{"compound": "monoclinic hafnium oxide", "system": "Ir in an interstitial position, charge 0, spin 1/2, about C1 symmetry, nucleus: O with 4 Hf at 2.06 to 2.38 Å, 2.54 Å from the atom with the most spin", "method": "HSE06", "remark": "this charge is never the stable one", "principal ¹⁷O hyperfine value (smallest in size) [MHz]": -6.37, "principal ¹⁷O hyperfine value (middle in size) [MHz]": -6.66, "principal ¹⁷O hyperfine value (largest in size) [MHz]": -14.1, "core-polarization part of the isotropic ¹⁷O hyperfine coupling [MHz]": 1.76}
{"compound": "alpha-alumina", "system": "substitutional Pt impurity at the Al site, charge +2, spin 1/2, about C1 symmetry, nucleus: O with 3 Al at 1.92 to 2.11 Å and 1 Pt at 1.95 Å, 1.95 Å from the atom with the most spin", "method": "HSE06", "principal ¹⁷O hyperfine value (smallest in size) [MHz]": 4.61, "principal ¹⁷O hyperfine value (middle in size) [MHz]": 7.77, "principal ¹⁷O hyperfine value (largest in size) [MHz]": -19.8, "core-polarization part of the isotropic ¹⁷O hyperfine coupling [MHz]": 5.32}
{"compound": "monoclinic zirconia", "system": "substitutional Mo impurity at the Zr site, charge +1, spin 1/2, about C1 symmetry, nucleus: O with 1 Mo at 1.88 Å and 2 Zr at 2.20 to 2.22 Å, 1.88 Å from the atom with the most spin", "method": "HSE06", "principal ¹⁷O hyperfine value (smallest in size) [MHz]": 7.23, "principal ¹⁷O hyperfine value (middle in size) [MHz]": -12.7, "principal ¹⁷O hyperfine value (largest in size) [MHz]": 15.0, "core-polarization part of the isotropic ¹⁷O hyperfine coupling [MHz]": 1.10}